First-principles data

compound, system, theory, remark, result
gaseous Co(vtms)(CO)2(NO)⁻, "doublet, anion of: dicarbonyl(nitrosyl)(vinyltrimethylsilane)cobalt", ωB97X-D3(BJ), -, Co Hirshfeld charge -0.03 e; Hirshfeld charge on the vinyltrimethylsilane ligand -0.33 e; lowest sum of C and O Hirshfeld charges within one carbonyl ligand -0.16 e; highest net charge on an individual carbonyl ligand from Hirshfeld population analysis -0.14 e; HPA charge on the NO ligand -0.35 e; Hirshfeld Nα − Nβ for the Co atom -0.71
gaseous Co(CO)(NO)(py)⁺, "doublet, cation of: carbonyl(nitrosyl)(pyridine)cobalt", ωB97X-D3(BJ), -, Co Hirshfeld charge 0.31 e; sum of Hirshfeld atomic charges over the CO ligand 0.18 e; HPA charge on the NO ligand 0.10 e; Hirshfeld charge on the pyridine ligand 0.41 e; Hirshfeld Nα − Nβ for the Co atom 1.88; sum of Hirshfeld spin populations on C and O of the carbonyl ligand -0.01
gaseous CoCp(PF3)⁺, "quartet, cation of: (cyclopentadienyl)(trifluorophosphine)cobalt", ωB97X-D3(BJ), a ground state's spin is unsure, Co Hirshfeld charge 0.38 e; Hirshfeld charge on the Cp ligand 0.28 e; Hirshfeld charge of the trifluorophosphine ligand 0.35 e; Hirshfeld Nα − Nβ for the Co atom 2.52; cyclopentadienyl ligand spin population from Hirshfeld analysis 0.42; Hirshfeld spin population on the trifluorophosphine ligand 0.06
gaseous CoFCl(tmeda), name: chlorofluoro(tetramethylethylenediamine)cobalt, ωB97X-D3(BJ), -, Co Hirshfeld charge 0.30 e; F Hirshfeld charge -0.39 e; Cl Hirshfeld charge -0.38 e; Hirshfeld charge on the tetramethylethylenediamine ligand 0.48 e; Hirshfeld Nα − Nβ for the Co atom 2.67; Hirshfeld Nα − Nβ for the F atom 0.10